DFT results

According to HSE06, the (110) surface of HfTiNbSn (P4mm) (slab thickness = 7.4 Å) (remark: doubtful: it includes the strain energy of another functional's geometry) has an E_surf of 1.69 J/m².

According to rVV10, substitutional Gd on the Bi site in rhombohedral Bi2Se3 (R-3m) (sublattice concentration 1/14) has an a of 4.229 Å, a length of lattice vector c of 29.14 Å, an avg. dopant–NN distance (6 neighbors) of 2.943 Å and a relative change in volume per atom of -0.069 %.

According to r²SCAN, CuFe4NiO8 (C2/m) (remark: doubtful) has an a of 10.33 Å, a b of 5.902 Å, a length of lattice vector c of 5.866 Å and a β angle of the conventional unit cell of 124.1 degrees.

At the SG4 level, the (010) surface of SrLaCuSe3 (P21/m) (4.1 Å film) shows an ionization potential (IP) of 4.76 eV.

At the HSE06 level, a neutral Cl vacancy defect in Rb2PdF3Cl (Amm2) (28-atom host supercell, chemical potentials taken from the elemental phases) (remark: doubtful: it includes the strain energy of another functional's geometry) shows a formation enthalpy of 2.23 eV.

According to PBEsol, the (001) surface of NbAu2 (I4/mmm) (slab thickness = 6.0 Å) has an E_surf of 1.34 J/m².

At the LDA level, a (001) film of Fe5Ni6Ge (about 10 Å thick (on the ordered crystal's own axes)) shows a mean density of states in a window of roughly ±0.2 eV centred on EF of 0.932 states/eV per atom, a spin polarisation of the electronic states near the Fermi level of -51.72 % and a maximum spin magnetic moment on a single atom of 2.914 μ_B.

According to DSH, substitutional Si on the Ge site in thortveitite-type In2Ge2O7 (C2/m) (25% Si-doped) has a calculated largest Eg near the Fermi energy of 5.593 eV and a calculated electronic gap between occupied and empty levels of 5.593 eV. Measurements on undoped In2Ge2O7 (C2/m) find a band gap of 4.43 eV.